ZnSc₂GeN₄ (I-4) by PET-MAD-S 1.6 (machine-learned potential) => elastic constant C44 93.32 GPa, Poisson's ratio (Hill average) 0.330, longitudinal speed of sound in a polycrystal 7.156 km/s, transverse speed of sound in a polycrystal 3.607 km/s, elastic Debye temperature 514.6 K
Mo₃In (P4/mmm) by PET-MAD-S 1.6 (machine-learned potential) (remark: doubtful: it relaxed to a cell whose proportions differ from the given one's by over 8%) => elastic constant C44 75.06 GPa, Poisson's ratio (Hill average) 0.341, longitudinal speed of sound in a polycrystal 5.031 km/s, transverse speed of sound in a polycrystal 2.472 km/s, elastic Debye temperature 321.5 K
MnHfN₂ (P3m1) by SevenNet-0 (machine-learned potential) => elastic constant C44 45.94 GPa, Poisson's ratio (Hill average) 0.342, longitudinal speed of sound in a polycrystal 5.311 km/s, transverse speed of sound in a polycrystal 2.599 km/s, elastic Debye temperature 377.2 K
CaYPt₄Zn₂ (P-6m2) by PET-OMat-S (machine-learned potential) => elastic constant C44 35.45 GPa, Poisson's ratio (Hill average) 0.307, longitudinal speed of sound in a polycrystal 3.411 km/s, transverse speed of sound in a polycrystal 1.800 km/s, elastic Debye temperature 223.4 K
Sc₂AlGa (P4/mmm) by PET-OMAD-S (machine-learned potential) => elastic constant C44 82.93 GPa, Poisson's ratio (Hill average) 0.280, longitudinal speed of sound in a polycrystal 5.577 km/s, transverse speed of sound in a polycrystal 3.085 km/s, elastic Debye temperature 387.6 K
Ba₂SrNBi (P4/mmm) by AM05 => elastic constant C44 33.65 GPa, Poisson's ratio (Hill average) 0.206, longitudinal speed of sound in a polycrystal 3.566 km/s, transverse speed of sound in a polycrystal 2.169 km/s, elastic Debye temperature 225.8 K
La₅YO₉ (P3m1) by PET-OMAD-S+D3(BJ) (machine-learned potential) (remark: doubtful: it relaxed to a cell whose proportions differ from the given one's by over 8%) => elastic constant C44 87.39 GPa, Poisson's ratio (Hill average) 0.274, longitudinal speed of sound in a polycrystal 6.453 km/s, transverse speed of sound in a polycrystal 3.600 km/s, elastic Debye temperature 482.4 K
InAlS₃ (R3c) by PET-OMAD-S (machine-learned potential) => elastic constant C44 35.34 GPa, Poisson's ratio (Hill average) 0.303, longitudinal speed of sound in a polycrystal 5.797 km/s, transverse speed of sound in a polycrystal 3.082 km/s, elastic Debye temperature 382.5 K
TaVSi2As2 (P4mm) by PET-OMat-S (machine-learned potential) => elastic constant C44 102.7 GPa, Poisson's ratio (Hill average) 0.215, longitudinal speed of sound in a polycrystal 6.123 km/s, transverse speed of sound in a polycrystal 3.689 km/s, elastic Debye temperature 488.1 K
tetragonal HfO₂, at 2.5 GPa by PET-OMAD-S (machine-learned potential) => elastic constant C44 37.93 GPa, Poisson's ratio (Hill average) 0.314 [experiment: HfO2 (phase not stated) at ambient pressure: Poisson's ratio 0.2]
SrScAg₂ (P4/mmm) by PET-OMAD-S (machine-learned potential) => elastic constant C44 23.41 GPa, Poisson's ratio (Hill average) 0.294, longitudinal speed of sound in a polycrystal 3.619 km/s, transverse speed of sound in a polycrystal 1.954 km/s, elastic Debye temperature 227.3 K
HfTi₃Si₂C₆ (P3m1) by PET-MAD-S 1.6+D3(BJ) (machine-learned potential) => elastic constant C44 44.79 GPa, Poisson's ratio (Hill average) 0.314, longitudinal speed of sound in a polycrystal 7.275 km/s, transverse speed of sound in a polycrystal 3.791 km/s, elastic Debye temperature 545.0 K
K₄Na₂PBi (P-6m2) by PET-OMat-S (machine-learned potential) => elastic constant C44 7.60 GPa, Poisson's ratio (Hill average) 0.267, longitudinal speed of sound in a polycrystal 3.121 km/s, transverse speed of sound in a polycrystal 1.760 km/s, elastic Debye temperature 176.3 K
V₄InGaC₂ (P-6m2) by MACE-MPA-0 (machine-learned potential) => elastic constant C44 78.86 GPa, Poisson's ratio (Hill average) 0.284, longitudinal speed of sound in a polycrystal 6.500 km/s, transverse speed of sound in a polycrystal 3.569 km/s, elastic Debye temperature 508.2 K
K₂PbHgCl₆ (R3) by PET-MAD-S 1.6 (machine-learned potential) => elastic constant C44 7.17 GPa, Poisson's ratio (Hill average) 0.385, longitudinal speed of sound in a polycrystal 3.079 km/s, transverse speed of sound in a polycrystal 1.330 km/s, elastic Debye temperature 142.6 K
In₅P₄As (I-4m2) by GFN1-xTB (tight binding) => elastic constant C44 28.04 GPa, Poisson's ratio (Hill average) 0.345, Vickers hardness (empirical estimate) 3.379 GPa, longitudinal speed of sound in a polycrystal 4.446 km/s, transverse speed of sound in a polycrystal 2.165 km/s, elastic Debye temperature 241.7 K
Mg₃HgO₄ (P4/nmm) by SevenNet-0 (machine-learned potential) => elastic constant C44 60.04 GPa, Poisson's ratio (Hill average) 0.349, longitudinal speed of sound in a polycrystal 5.696 km/s, transverse speed of sound in a polycrystal 2.744 km/s, elastic Debye temperature 408.5 K
In₅As₄Sb (I-4) by PET-OMat-S (machine-learned potential) => elastic constant C44 31.59 GPa, Poisson's ratio (Hill average) 0.280, Vickers hardness (empirical estimate) 3.563 GPa, longitudinal speed of sound in a polycrystal 3.800 km/s, transverse speed of sound in a polycrystal 2.102 km/s, elastic Debye temperature 222.0 K
LuZnGa₂ (P4/mmm) by SevenNet-0 (machine-learned potential) => elastic constant C44 32.89 GPa, Poisson's ratio (Hill average) 0.326, longitudinal speed of sound in a polycrystal 3.487 km/s, transverse speed of sound in a polycrystal 1.770 km/s, elastic Debye temperature 223.3 K
Cd₃ZnSe₂Te₂ (P3m1) by vdW-DF2 => elastic constant C44 10.83 GPa, Poisson's ratio (Hill average) 0.335, longitudinal speed of sound in a polycrystal 3.205 km/s, transverse speed of sound in a polycrystal 1.598 km/s, elastic Debye temperature 164.6 K
CsZnP (P6₃/mmc) by PET-OMat-S (machine-learned potential) => elastic constant C44 11.80 GPa, Poisson's ratio (Hill average) 0.226, longitudinal speed of sound in a polycrystal 3.716 km/s, transverse speed of sound in a polycrystal 2.211 km/s, elastic Debye temperature 236.7 K
NaBVO₄ (I-4) by HISS => elastic constant C44 31.68 GPa, largest spin moment on one atom 0.806 μB, Poisson's ratio (Hill average) 0.297, longitudinal speed of sound in a polycrystal 6.653 km/s, transverse speed of sound in a polycrystal 3.575 km/s, elastic Debye temperature 518.3 K
Ba2ZnH6 (P-3m1) by SevenNet-0 (machine-learned potential) => elastic constant C44 12.95 GPa, Poisson's ratio (Hill average) 0.301, longitudinal speed of sound in a polycrystal 3.694 km/s, transverse speed of sound in a polycrystal 1.972 km/s, elastic Debye temperature 272.3 K
La₃ZnCd₂ (P4/mmm) by PET-MAD-S 1.6 (machine-learned potential) => elastic constant C44 21.05 GPa, Poisson's ratio (Hill average) 0.397, longitudinal speed of sound in a polycrystal 2.933 km/s, transverse speed of sound in a polycrystal 1.211 km/s, elastic Debye temperature 133.2 K